DFT results

With r²SCAN, we obtain for Pb2CuBS4 in I-4 a volume per atom of 20.2 Å³ per atom.
With r²SCAN, we obtain for the (20-1) facet of platinum scandium oxide (Pt2Sc2O7) in C2/c (remark: may be polar) a surface energy of 1.45 J/m².
Calculations on Sr5Ru8O24(O2)2 in P-1 with r²SCAN yield an E_f of -1.59 eV atom⁻¹.
With r²SCAN+rVV10, we obtain for GaTi4Ge2SbO16 in Pmma a volume per atom of 10.3 Å³ per atom.
With r²SCAN, we obtain for Ti2TaCN2 in P4/nmm a calculated VBM–CBM gap of 0.00 eV.
Calculations on Sr10O(AsO4)6 in P-6 with HSE yield a total magnetic moment per atom of 0.00 Bohr magnetons per atom.
Calculations on zinc beryllium sulfide (Zn20BeS20) in P1 with r²SCANh yield a total magnetic moment per atom of 0.00 Bohr magnetons per atom.
With r²SCAN, we obtain for the Cd15Zn16GaPTe31(010) surface in Cm a surface energy of 0.28 J/m².